Simulation summary

- Fe3Co2Ni (P4/mmm): GGA-PBEsol (remark: doubtful: it includes the strain energy of another functional's geometry) formation energy 0.02 eV per atom
- ordered BeCdSe$_{1.5}$Te$_{0.5}$ (P3m1): GGA-PBEsol formation energy -0.50 eV per atom